Simulation summary

the acid dissociation C3H5N2⁺ ⇌ C3H4N2 + H⁺ in water (ligand, in any protonation state: imidazole) was studied in ωB97M-V/SMD//B3LYP-D4 with 12 explicit outer waters (remark: the method's mean absolute error on like measurements is 1.1 log units), where its ionisation constant pKa at 25 °C equals 6.6 and its standard Gibbs free energy change for the reaction at 25 °C equals 37.7 kJ/mol.
Within ωB97M-V/SMD//B3LYP-D4 with 12 explicit outer waters, the aqueous equilibrium [TiO(OH)3]⁻ + H2O ⇌ [TiO(OH)4]²⁻ + H⁺ (remark: this method missed its lab check; the method's mean absolute error on like measurements is 1.6 log units) is found to have an ionisation constant pKa at 25 °C of 9.1 and a standard Gibbs free energy change for the reaction at 25 °C of 52.1 kJ/mol.
the reaction [Zn(C6H5O2)(H2O)4]⁺(aq) ⇌ [Zn(C6H4O2)(H2O)4](aq) + H⁺(aq) (ligand, in any protonation state: catecholate) was studied in ωB97M-V/SMD//B3LYP-D4 with 12 explicit outer waters plus a DLPNO-CCSD(T) correction found without them (remark: the same calculation in ωB97M-V/SMD missed its lab check; the method's mean absolute error on like measurements is 1.9 log units), where its ionisation constant pKa at 25 °C equals 7.7.
Within DLPNO-CCSD(T)/CBS//B3LYP-D4 plus ωB97M-V/SMD solvation with no outer waters and a literature proton hydration energy, the aqueous equilibrium [Pd(OH)3(H2O)3]⁺ ⇌ [Pd(OH)4(H2O)2] + H⁺ (remark: the same calculation in ωB97M-V/SMD missed its lab check; the method's mean absolute error on like measurements is 4.4 log units) is found to have an ionisation constant pKa at 25 °C of 3.3.
Within ωB97M-V/C-PCM//B3LYP-D4 with no outer waters and a literature proton hydration energy, the proton dissociation step [VCl(H2O)5]^2+ <=> [VCl(OH)(H2O)4]^+ + H^+ in water (remark: the same calculation in ωB97M-V/SMD missed its lab check) is found to have an ionisation constant pKa at 25 °C of -9.0.
the proton dissociation step [Ru(C4H5O6)(H2O)4]^2+ <=> [Ru(C4H4O6)(H2O)4]^+ + H^+ in water (ligand, in any protonation state: L-tartrate) was studied in PBE0-D3(BJ)/SMD//B3LYP-D4 with 12 explicit outer waters (remark: the same calculation in ωB97M-V/SMD missed its lab check; the method's mean absolute error on like measurements is 2.2 log units), where its ionisation constant pKa at 25 °C equals -2.2.
the proton dissociation step [CoCl(H2O)5]^2+ <=> [CoCl(OH)(H2O)4]^+ + H^+ in water was studied in r2SCAN-D4/SMD//B3LYP-D4 with no outer waters and a literature proton hydration energy (remark: the same calculation in ωB97M-V/SMD missed its lab check; the method's mean absolute error on like measurements is 4.0 log units; a closed shell was kept, though an open one is lower; a species may have a lower form), where its ionisation constant pKa at 25 °C equals -2.9.
Within PBE0-D3(BJ)/SMD//B3LYP-D4 with 12 explicit outer waters, the acid ionization [Ni(SO4)(H2O)5](aq) ⇌ H⁺(aq) + [Ni(SO4)(OH)(H2O)4]⁻(aq) (ligand, in any protonation state: sulfate) (remark: the same calculation in ωB97M-V/SMD missed its lab check; the method's mean absolute error on like measurements is 2.2 log units) is found to have an ionisation constant pKa at 25 °C of 8.5.
the proton dissociation step [Ru(CH3N5)(OH)(H2O)4]^2+ <=> [Ru(CH3N5)(OH)2(H2O)3]^+ + H^+ in water (ligand, in any protonation state: 5-aminotetrazolate) was studied in PBE0-D3(BJ)/SMD//B3LYP-D4 with no outer waters and a literature proton hydration energy (remark: the same calculation in ωB97M-V/SMD missed its lab check; the method's mean absolute error on like measurements is 4.1 log units), where its ionisation constant pKa at 25 °C equals 0.4.
Within r2SCAN-D4/SMD//B3LYP-D4 with 12 explicit outer waters, the ionization of aqueous C3H7NO3 to C3H6NO3⁻ and H⁺ (ligand, in any protonation state: L-serinate) (remark: the method's mean absolute error on like measurements is 2.0 log units) is found to have an ionisation constant pKa at 25 °C of 8.2.
the ionization of aqueous C6H9N3O2 to C6H8N3O2⁻ and H⁺ (ligand, in any protonation state: L-histidinate) was studied in ωB97M-V/SMD//B3LYP-D4 with no outer waters and a literature proton hydration energy (remark: this method missed its lab check; the method's mean absolute error on like measurements is 3.0 log units), where its ionisation constant pKa at 25 °C equals 10.0 and its standard Gibbs free energy change for the reaction at 25 °C equals 56.9 kJ/mol.
Within LC-ωPBE-D3(BJ)/SMD//B3LYP-D4 with no outer waters and a literature proton hydration energy, the aqueous equilibrium [Ce(HO2)(H2O)7]³⁺ ⇌ [Ce(O2)(H2O)6]²⁺ + H2O + H⁺ (ligand, in any protonation state: peroxide) (remark: the same calculation in ωB97M-V/SMD missed its lab check; the method's mean absolute error on like measurements is 4.1 log units; a structure keeps a stray imaginary mode) is found to have an ionisation constant pKa at 25 °C of -7.7.
the reaction [Ag(C3H4N2)(H2O)2]⁺ ⇌ [Ag(C3H4N2)(OH)] + H2O + H⁺ in aqueous solution (ligand, in any protonation state: imidazole) was studied in ωB97M-V/SMD//B3LYP-D4 with 12 explicit outer waters plus a DLPNO-CCSD(T) correction found without them (remark: the same calculation in ωB97M-V/SMD missed its lab check; the method's mean absolute error on like measurements is 1.9 log units), where its ionisation constant pKa at 25 °C equals 9.8.
Within ωB97M-V/SMD//B3LYP-D4 with 12 explicit outer waters plus a DLPNO-CCSD(T) correction found without them, the reaction [Ga(C3H2O4)(H2O)4]⁺(aq) ⇌ [Ga(C3H2O4)(OH)(H2O)3](aq) + H⁺(aq) (ligand, in any protonation state: malonate) (remark: the same calculation in ωB97M-V/SMD missed its lab check; the method's mean absolute error on like measurements is 1.9 log units) is found to have an ionisation constant pKa at 25 °C of 5.2.
the acid ionization [Si(C2H3O2)2(OH)2(H2O)](aq) ⇌ H⁺(aq) + [Si(C2H3O2)2(OH)3]⁻(aq) (ligand, in any protonation state: acetate) was studied in PBE0-D3(BJ)/SMD//B3LYP-D4 with 12 explicit outer waters (remark: the same calculation in ωB97M-V/SMD missed its lab check; the method's mean absolute error on like measurements is 2.2 log units), where its ionisation constant pKa at 25 °C equals -3.3.
the aqueous equilibrium N2H6²⁺ ⇌ N2H5⁺ + H⁺ (ligand, in any protonation state: hydrazine) was studied in PBE0-D3(BJ)/SMD//B3LYP-D4 with no outer waters and a literature proton hydration energy (remark: the same calculation in ωB97M-V/SMD missed its lab check; the method's mean absolute error on like measurements is 3.8 log units), where its ionisation constant pKa at 25 °C equals -11.2.
the reaction [In(OH)2(H2O)4]⁺(aq) ⇌ [In(OH)3(H2O)3](aq) + H⁺(aq) was studied in ωB97M-V/SMD//B3LYP-D4 with no outer waters and a literature proton hydration energy (remark: this method missed its lab check; the method's mean absolute error on like measurements is 4.1 log units), where its ionisation constant pKa at 25 °C equals 5.7 and its standard Gibbs free energy change for the reaction at 25 °C equals 32.8 kJ/mol.
the reaction [Mn(HO2)(H2O)5]⁺(aq) ⇌ [Mn(HO2)(OH)(H2O)4](aq) + H⁺(aq) (ligand, in any protonation state: peroxide) was studied in PBE0-D3(BJ)/SMD//B3LYP-D4 with no outer waters and a literature proton hydration energy (remark: the same calculation in ωB97M-V/SMD missed its lab check; the method's mean absolute error on like measurements is 4.1 log units), where its ionisation constant pKa at 25 °C equals 14.7.
Within r2SCAN-D4/SMD//B3LYP-D4 with no outer waters and a literature proton hydration energy, the acid ionization [TaCl2(OH)3(H2O)](aq) ⇌ H⁺(aq) + [TaCl2(OH)4]⁻(aq) (remark: the same calculation in ωB97M-V/SMD missed its lab check; the method's mean absolute error on like measurements is 4.0 log units) is found to have an ionisation constant pKa at 25 °C of 0.3.
the dissociation of [Ga(C3H3O4)(H2O)5]²⁺ into [Ga(C3H2O4)(H2O)4]⁺, H2O and H⁺ in water (ligand, in any protonation state: malonate) was studied in PBE0-D3(BJ)/SMD//B3LYP-D4 with 12 explicit outer waters (remark: the same calculation in ωB97M-V/SMD missed its lab check; the method's mean absolute error on like measurements is 2.2 log units), where its ionisation constant pKa at 25 °C equals -4.5.
Within ωB97M-V/SMD//B3LYP-D4 with 12 explicit outer waters, the aqueous equilibrium [Fe(H2O)6]³⁺ ⇌ [Fe(OH)(H2O)5]²⁺ + H⁺ (remark: this method missed its lab check; the method's mean absolute error on like measurements is 1.6 log units) is found to have an ionisation constant pKa at 25 °C of 1.7 and a standard Gibbs free energy change for the reaction at 25 °C of 9.8 kJ/mol.
Within ωB97M-V/SMD//B3LYP-D4 with no outer waters and a literature proton hydration energy, the acid ionization [NbO(OH)3(H2O)2](aq) ⇌ H⁺(aq) + [NbO(OH)4(H2O)]⁻(aq) (remark: this method missed its lab check; the method's mean absolute error on like measurements is 4.1 log units) is found to have an ionisation constant pKa at 25 °C of 6.1 and a standard Gibbs free energy change for the reaction at 25 °C of 34.9 kJ/mol.
Within PBE0-D3(BJ)/SMD//B3LYP-D4 with 12 explicit outer waters, the aqueous equilibrium [Sn(OH)2(H2O)4]²⁺ ⇌ [Sn(OH)3(H2O)3]⁺ + H⁺ (remark: the same calculation in ωB97M-V/SMD missed its lab check; the method's mean absolute error on like measurements is 2.2 log units; a structure keeps a stray imaginary mode) is found to have an ionisation constant pKa at 25 °C of -0.2.
the aqueous equilibrium [Cu(C3H4N2)(H2O)3]⁺ ⇌ [Cu(C3H4N2)(OH)] + 2 H2O + H⁺ (ligand, in any protonation state: pyrazole) was studied in r2SCAN-D4/SMD//B3LYP-D4 with no outer waters and a literature proton hydration energy (remark: the same calculation in ωB97M-V/SMD missed its lab check; the method's mean absolute error on like measurements is 4.0 log units), where its ionisation constant pKa at 25 °C equals 5.4.